Calculated properties

clean Cu(111), reaction C2H5S2* → C2H5S* + S* at a full inhibitor layer of 1,2-ethanedithiol (bound by ethanedithiol → C2H5S2* + ½ H2; 6.1 per nm²), in-plane cell area 1.48 nm² | transition-state theory on optB88-vdW//r2SCAN+rVV10 (remark: r2SCAN+rVV10 missed its lab check on layers' densities and losses; a surface atom is also pulled from its site; with estimated vibrations) | common logarithm of the forward-reaction rate coefficient in s⁻¹ at 250 °C 4.0
amorphous HfO2 film surface with an areal OH density of 6.7/nm², reaction Hf(NEtMe)4 → HfC12H32N4(H)* (in which the surface's O-H bond parts, with what it took from the surface in brackets; Hf(NEtMe)4 = tetrakis(ethylmethylamido)hafnium) at a full inhibitor layer of aniline (bound by aniline + OH* → C6H6N* + H2O; 4.2 per nm²), less one molecule per cell,, 10 Pa gas pressure, 1.19 nm² cell | transition-state theory on r2SCAN+rVV10 (remark: not checked against measurements; crowded by its periodic images; one patch of a glass that a learned potential made; the product can fall back, so it assumes a further step that takes 1 s; with estimated vibrations) | log10 of the net turnover frequency in s⁻¹ at 150 °C, neglecting competing reactions -5.0 | log10 of the net turnover frequency in s⁻¹ at 250 °C, neglecting competing reactions -7.5 | log10 of the net turnover frequency in s⁻¹ at 350 °C, neglecting competing reactions -9.3
bare W(110), H2 adsorbed on a full inhibitor layer of 1-hexyne (bound by BuCCH → C6H9* + ½ H2; 5.4 per nm²), 1.48 nm² cell, gas at 10 Pa | transition-state theory on optB88-vdW//r2SCAN+rVV10 (remark: r2SCAN+rVV10 missed its lab check on layers' densities and losses) | log10 of the equilibrium fractional coverage by the intact molecule at 250 °C, ignoring reactions -9.1
clean Ru(0001), reaction NiCp2 → C10H9Ni* + H* (by C-H scission; NiCp2 = bis(cyclopentadienyl)nickel) at a full inhibitor layer of (dimethylamino)trimethylsilane (bound by SiMe3(NMe2) → SiC5H14N* + ½ H2; 1.9 per nm²), less one molecule per cell,, in-plane cell area 1.57 nm² | r2SCAN+rVV10 (remark: not checked against measurements; a higher saddle may lie on the way) | TS energy relative to separated reactants -2.35 eV | transition-state energy relative to the adsorbed state 1.24 eV | ΔE_TS = E_TS(with inhibitor) − E_TS(without inhibitor), best site on each surface 1.39 eV